DFT results

With r2SCAN+rVV10, we obtain for the ligand transfer F* + B(CH3)3 → CH3* + BF(CH3)2, which hands CH3 to a top Li atom (originally bonded to 5 F) on LiF(100) facet (1.18 nm² slab cell) (remark: the ligand ends on another atom) a C-Li distance after reaction between the atoms meant to be bonded of 4.58 angstrom.